First-principles data

HSE06 gives an O vacancy with added H near the interface of amorphous HfO2 on amorphous SiO2 (0.3 Å into the amorphous HfO2 from interface 1) (remark: one site in one model; this method missed its lab check) an isotropic Hf-177 hyperfine coupling of the atom with the most spin (charge state 0) of 161.6 MHz.
HSE06 predicts that an O vacancy close to the o-Hf0.5Zr0.5O2(100)/a-SiO2 heterointerface (site 3.0 Å inside orthorhombic Hf0.5Zr0.5O2, counted from interface 1, coordinated to 2 Hf and 2 Zr) (remark: one site in one model; this method missed its lab check) has an isotropic Hf-177 hyperfine coupling of the atom with the most spin (charge state +1) of 123.8 MHz.
HSE06+D3(BJ) predicts that an O vacancy near the interface of amorphous HfO2 on monolayer WS2 (4.2 Å into the amorphous HfO2 from interface 1, at a site bonded to 3 Hf) (remark: one site in one model; this method missed its lab check) has an isotropic Hf-177 hyperfine coupling of the atom with the most spin (charge state +1) of 185.1 MHz.
HSE06 predicts that an O vacancy near the interface of HfO2/SiO2 on Si(001) (0.1 Å into the amorphous HfO2 from interface 2, the first interface of SiO2 with HfO2, at a site bonded to 2 Hf + 1 Si) (remark: one site in one model; the defect moves or rebonds away from this site; this method missed its lab check) has an isotropic Hf-177 hyperfine coupling of the atom with the most spin (charge state +1) of 377.1 MHz.